First-principles data

Mo<sub>2</sub>PtNi (Cmmm) by MACE-MPA-0 (machine-learned potential) (remark: without LO-TO splitting) => highest Γ-point phonon frequency 203 cm-1
Pd<sub>3</sub>Cd (Pm-3m) by r2SCAN (remark: without LO-TO splitting) => highest Γ-point phonon frequency 199 cm-1
CsLiGeF<sub>6</sub> (P312) by PBEsol (remark: without LO-TO splitting) => highest Γ-point phonon frequency 583 cm-1
CuZn2GaTe4 (I-42m), +1.6% biaxial strain in the (100) plane, other dimensions held by Hartree-Fock (remark: without LO-TO splitting) => highest Γ-point phonon frequency 200 cm-1